Calculated properties

* free-standing slab model of the (011) surface of polar orthorhombic Pmn2_1 HfO2 containing 5 cation layers, indexing cell: 3.4 × 5.1 × 3.8 Å, positive face: added F⁻, negative face: F replacing O, coverage per face: 1 per 43 Å² cell: r2SCAN+rVV10 (remark: not checked against measurements) energy of the crystal that it was cut from relative to the bulk monoclinic (P21/c) phase 109.9 meV per cation
* bare W(110), reaction HfCl4 → HfCl3* + Cl* at a full inhibitor layer of 1,3-diisopropylimidazol-2-ylidene (bound by IiPr → C9H15N2* + ½ H2; 1.3 per nm²), 1.48 nm² cell: r2SCAN+rVV10 reacting Hf-Cl distance at the transition state 2.76 Å, reacting Cl-W distance at the transition state 3.29 Å
* gaseous ZrF(NMe2)2, name: bis(dimethylamido)fluorozirconium: PBE0-D3(BJ)//ωB97X-D3(BJ) (remark: not checked against measurements) vertical ionization energy 5.92 eV, adiabatic ionization energy 5.83 eV, vertical electron affinity 0.15 eV, adiabatic electron affinity 0.22 eV, anion vertical detachment energy 0.22 eV
* gaseous TiF2Cl2, name: dichlorodifluorotitanium: ωB97M-V//ωB97X-D3(BJ) Cl 3p share of the orbital emptied by vertical ionization 97 %, root-mean-square radius of the orbital emptied by vertical ionization 2.1 Å
* Σ13 (320)[001] symmetric tilt grain boundary in rock-salt TaC: DFT-r2SCAN (remark: not checked against measurements) work of separation 2.62 J/m²
* O vacancy near the interface in Hf0.5Zr0.5O2/SiO2/Si(001), 0.1 Å into the amorphous Hf0.5Zr0.5O2 from interface 3, the second interface of SiO2 with Hf0.5Zr0.5O2, at a site bonded to 1 Si + 1 Zr, Fermi level at the VBM of Si, against O2 molecules: DFT-r2SCAN (remark: one site in one model; not checked against measurements) formation energy (charge +1) 7.20 eV, formation energy (charge 0) 5.91 eV
* a shorted capacitor of tetragonal (P4mm) KNbO3 (001) between Pd(001) electrodes, 16 cation planes thick, ending in NbO2 below and KO above, fcc Pd strained to fit the film, abrupt single-domain model, polarized toward the top interface: r2SCAN+rVV10 (remark: the same calculation in HSE06 missed its lab check; carriers spilled into the film in r2SCAN+rVV10, so barriers and fields reflect a pinned band edge, not the interface) electron barrier (interface that the polarization points away from) -0.01 eV, electron barrier (interface that the polarization points toward) 0.52 eV, hole barrier (interface that the polarization points away from) 2.00 eV, hole barrier (interface that the polarization points toward) 1.47 eV
* amorphous phase of In-Ga-Zn-O with 4:2:3 cation stoichiometry, O atom (bonded to 3 In and 1 Zn; 3.95 Å from the defect) at an O vacancy (charge 0; the missing O was bonded to 4 In; nearest metals In at 2.2 Å, In at 2.2 Å, In at 2.4 Å, In at 2.4 Å and In at 3.1 Å): DFT-r2SCAN (remark: not checked against measurements; a learned potential made the glass; with the core hole its sign may differ) initial-state O 1s binding-energy shift (relative to its element's mean in the defect-free film) 0.43 eV, initial-state O 1s binding-energy shift (relative to the same atom without the defect) 0.23 eV